- monoclinic hafnium(IV) oxide, nearest-neighbor Ti_{Hf}–S_{O} pair, defect charge +2, O site with CN = 3, host d(O–Hf) = 2.04–2.14 Å: r²SCAN (remark: such values missed their lab check, which had only other elements) initial-state Hf 4f binding-energy shift from the perfect crystal (one atom 2.8 Å from the defect's centre) 0.59 eV, initial-state Hf 4f binding-energy shift from the perfect crystal (one atom 3.0 Å from the defect's centre) 0.53 eV, initial-state Hf 4f binding-energy shift from the perfect crystal (one atom 3.6 Å from the defect's centre) 0.42 eV, initial-state Hf 4f binding-energy shift from the perfect crystal (one atom 3.9 Å from the defect's centre) 0.60 eV